famatinite-type InGa$_3$N$_4$(100) surface, 4.6 Å thick | r2SCAN+rVV10 | conduction band minimum below the vacuum level: 4.1 eV